Simulation summary

Compound	Space group	Functional	Result
Sc₂Mg₃Pd₄ intermetallic	P-3m1, no. 164	r2SCAN meta-GGA	mean Bader charge (Sc) 1.58 e; mean Bader charge (Mg) 1.50 e; mean Bader charge (Pd) -1.91 e
La2IrTe	R-3m	r²SCAN+rVV10	field gradient Vzz (La) -2.24 ×10²¹ V/m²; field gradient's asymmetry (La) 0.00; quadrupole coupling size (La) 11.2 MHz; highest NQR line (La) 2.39 MHz; field gradient Vzz (Te) 7.37 ×10²¹ V/m²; field gradient's asymmetry (Te) 0.00
PtNpPH	P3m1, no. 156	r2SCAN meta-GGA	sizes of spin moments (with spin-orbit coupling, Np) 3.16 μB; net spin moment (with spin-orbit coupling) 3.66 μB per formula unit
CoCr₃P₄O₁₆	Pm, no. 6	r²SCAN+U	effective density of valence states at 300 K 1.6e+20 per cm³; distance to the next valence band of its spin 0.11 eV; distance to the valence top of the other spin 0.89 eV
Au₄In₃Sn₃ intermetallic	Cm, no. 8	r2SCAN meta-GGA	mean Bader basin volume (Au) 25.2 Å³; mean Bader basin volume (In) 21.6 Å³; mean Bader basin volume (Sn) 23.5 Å³
calcium silver indium germanide (Ca₂Ag₃InGe₄)	P-4m2, no. 115	r2SCAN meta-GGA	plasma frequency 4.30 eV; rms Fermi velocity 7.76 ×10⁵ m/s; resistivity times mean free path 22.2 ×10⁻¹⁶ Ω m²; lowest plasma frequency 1.89 eV; highest plasma frequency 5.10 eV; resistivity times mean free path along best axis 16.3 ×10⁻¹⁶ Ω m²
vacancy-ordered double perovskite PtRb₂I₆	-	r²SCAN+rVV10	mean Bader charge (Rb) 0.85 e; mean Bader charge (Pt) 0.14 e; mean Bader charge (I) -0.31 e
Na2ZnSi2O6	Fdd2	r2SCAN meta-GGA	quadrupole coupling size (Zn) 7.72 MHz; highest NQR line (Zn) 2.20 MHz; field gradient Vzz (Si) -3.43 ×10²¹ V/m²; field gradient's asymmetry (Si) 0.74
barium lanthanum sulfide (Ba₅La₃S₈)	R-3m, no. 166	r²SCAN+rVV10	bulk modulus 60 GPa
barium gallium aluminum sulfide (BaGaAlS₄)	P4/nbm, no. 125	r²SCAN+rVV10	electron density of states mass 0.41 m_e; effective density of conduction states at 300 K 6.7e+18 per cm³; distance to the next conduction band 1.82 eV; hole mass 1.2 m_e; hole density of states mass 2.7 m_e; effective density of valence states at 300 K 1.1e+20 per cm³
sodium bismuth uranium telluride (Na₃Bi₂UTe₆)	C2/m, no. 12	r²SCAN+rVV10	hole mass (along b) 17 m_e; hole mass (along a) 27 m_e
barium zinc tin chloride (BaZn₂SnCl₈)	P-3, no. 147	r²SCAN+rVV10	nearest neighbours (Zn–Cl) 2.25 Å; nearest neighbours (Sn–Cl) 2.81 Å; nearest neighbours (Ba–Cl) 3.48 Å
YbPuP₂O₈	C2, no. 5	HSE06 hybrid DFT	calculated band gap 1.15 eV
nickel zirconium fluoride (NiZrF₆)	R-3, no. 148	r²SCAN+U	bulk over shear modulus 0.53; longitudinal sound speed 3.51 km/s; transverse sound speed 2.57 km/s; mean sound speed 2.77 km/s; Debye temperature 339 K; minimum lattice thermal conductivity 0.81 W/(m K)
TiPtGa₂ intermetallic	P4/mmm, no. 123	r2SCAN meta-GGA	absorption of a small sphere in water (400 to 700 nm) 15 μm²/μm³; absorption of a small sphere in water (700 to 1350 nm) 4.9 μm²/μm³
PtAsSe₄	C2/m, no. 12	r²SCAN+rVV10	states at Fermi level with spin-orbit coupling 0.43 per eV per atom